First-principles data

Compound  Symmetry  System  Functional  Remark  Result
gaseous As(SH)  -  name: (sulfanyl)arsenic  PBE0-D3(BJ)//ωB97X-D3(BJ)  not checked against measurements  vertical ionization potential 8.32 eV; adiabatic IP 8.22 eV; electron affinity (vertical) 1.21 eV; AEA 1.28 eV; anion vertical detachment energy 1.31 eV
Si  Fd-3m  ordered Ti-for-Si substitution (1 per 16 Si sites), F-43m Si15Ti cell, zero net charge, [111] tensile loading, transverse and shear stresses relaxed  DFT-PBEsol  -  true stress in tension at 15% strain 15.6 GPa; true stress in tension at 17.5% strain 16.6 GPa; true stress in tension at 18.6% strain 16.6 GPa; true stress in tension at 20% strain 16.5 GPa; true stress in tension at 22.5% strain 16.4 GPa; true stress in tension at 25% strain 14.5 GPa
InGaZnO4 in the amorphous state  -  O atom (bonded to 2 In, 1 Ga and 1 Zn; 2.33 Å from the defect) at an O vacancy (charge 0; the missing O was bonded to 2 In, 1 Ga and 1 Zn; nearest metals In at 2.0 Å, In at 2.1 Å, Ga at 2.4 Å, Zn at 2.4 Å and In at 3.2 Å)  LAK on r²SCAN geometries  such values missed their lab check; a learned potential made the glass  ¹⁷O quadrupolar coupling constant C_Q -2.15 MHz
bilayer of WSSe (Se-W-S from the bottom) on MoSe2 sliding from AbA BaB to AbA CbC stacking  -  stacking sequence read from the bottom up, capital letters denote anions, lattice-matched by strain  DFT (LDA)  not checked against measurements  unit-cell parameter 3.216 angstrom; change in the electrostatic potential step (top vacuum minus bottom vacuum) 3.0 mV; switchable vertical polarization in 2D (half the absolute difference in areal dipole density between the two states) 0.013 pC/m; activation barrier E_a for lateral sliding from the AbA BaB stacking order 40.15 meV per unit cell; sliding energy barrier per unit area from AbA BaB stacking 4.483 meV Å⁻²; energy barrier E_b for sliding away from the AbA CbC registry 1.33 meV per unit cell
amorphous Al2O3 with 7.2 F/nm²  -  reaction Al* + 3 F* + 2 Al(CH3)3(g) → Al vacancy + 3 AlF(CH3)2(g) at a top Al atom (originally bonded to 2 O and 2 F), 1.11 nm² slab cell  r²SCAN+rVV10  this method missed its lab check on which materials etch; one patch of a glass that a learned potential made; the surface is metastable, as it has a lower form  overall reaction energy per atom removed 2.78 eV
Y(MeCp)3 adsorbed on α-cristobalite SiO2(101) with 4.9 single silanols per nm²  -  associative (non-dissociative) adsorption at 0.61 nm⁻²  rev-vdW-DF2//r²SCAN+rVV10  the same calculation in r2SCAN+rVV10 missed its lab check  adsorption energy E_ads (negative = exothermic) -1.28 eV
the first transition state in the aqueous oxidation of the Si-Si bond of Si(SiH3)2(OH)-SiH3 (a cluster model of silicon) by H2O2  -  2 further explicit waters, etchant at 1 mol/L, multistep oxidation; at this point: Si-O forms and 2 H transfers  B3LYP-D4/C-PCM  -  Si(central)–Si(leaving) bond length 2.368 angstrom; imag. freq. (abs. value) 375 cm-1; incipient Si–O bond length 1.875 angstrom; attack angle relative to the bond to the leaving group 85 °
NH on clean W(110)  -  associative (non-dissociative) adsorption at 0.88 nm⁻²  r²SCAN+rVV10  -  Bader charge on the adsorbate (net, positive for electron loss) -1.02 e; work function shift upon adsorption -0.30 eV; absolute value of the Hirshfeld magnetic moment on the adsorbate 0.00 Bohr magnetons